the gas-phase ion-pair formation e⁻ + TiCp2Cl2 → TiCpCl2⁺ + Cp⁻ + e⁻; PBE0-D3(BJ)//ωB97X-D3(BJ) (remark: not checked against measurements); thermochemical threshold E$_{th}$(0 K) 8.24 eV
gas-phase dissociative electron attachment e⁻ + PPhCl2 → PCl2 + Ph⁻; r²SCAN-D4//ωB97X-D3(BJ) (remark: not checked against measurements); thermochemical threshold E$_{th}$(0 K) 2.25 eV
the gas-phase dissociative electron attachment e⁻ + GaCl2(OSiH3) → GaCl2⁻ + SiH3O; B2GP-PLYP-D3(BJ)//ωB97X-D3(BJ) (remark: not checked against measurements); thermochemical threshold E$_{th}$(0 K) 1.48 eV
gas-phase DEA reaction IrOBr + e⁻ → IrO⁻ + Br; ωB97M-V//ωB97X-D3(BJ) (remark: not checked against measurements); thermochemical threshold E$_{th}$(0 K) 1.42 eV
the gas-phase ion-pair formation e⁻ + SnEtCl2 → SnEtCl⁺ + Cl⁻ + e⁻; PBE0-D3(BJ)//ωB97X-D3(BJ) (remark: not checked against measurements); thermochemical threshold E$_{th}$(0 K) 7.17 eV
gas-phase dissociative electron attachment e⁻ + MoOCl(OtBu) → MoO(OtBu) + Cl⁻; PBE0-D3(BJ)//ωB97X-D3(BJ) (remark: not checked against measurements); thermochemical threshold E$_{th}$(0 K) 0.80 eV
gas-phase dissociative ionization e⁻ + SeMe2 → SeMe + CH3⁺ + 2 e⁻; CCSD(T)//ωB97X-D3(BJ) (remark: not checked against measurements); thermochemical threshold E$_{th}$(0 K) 12.42 eV
gas-phase dissociative electron attachment e⁻ + TiCl3(StBu) → TiCl2(StBu)⁻ + Cl; PBE0-D3(BJ)//ωB97X-D3(BJ) (remark: not checked against measurements); thermochemical threshold E$_{th}$(0 K) 2.21 eV
TaClBr + Cl⁺ + 2e⁻ channel in the electron ionization of gas-phase TaCl$_2$Br; CCSD(T)//ωB97X-D3(BJ) (remark: not checked against measurements; a ground state's spin is unsure); thermochemical threshold E$_{th}$(0 K) 17.56 eV
gas-phase ion-pair formation e⁻ + Ta(NtBu)H2 → Ta(NtBu)H⁺ + H⁻ + e⁻; ωB97M-V//ωB97X-D3(BJ) (remark: not checked against measurements); thermochemical threshold E$_{th}$(0 K) 9.17 eV
gas-phase dissociative ionization e⁻ + TaCl4(OSiMe3) → TaCl3(OSiMe3) + Cl⁺ + 2 e⁻; B2GP-PLYP-D3(BJ)//ωB97X-D3(BJ) (remark: not checked against measurements); thermochemical threshold E$_{th}$(0 K) 16.98 eV
gas-phase dissociative electron attachment e⁻ + SiMe(NMe2)2 → Si(NMe2)2 + CH3⁻; ωB97M-V//ωB97X-D3(BJ) (remark: not checked against measurements); thermochemical threshold E$_{th}$(0 K) 1.59 eV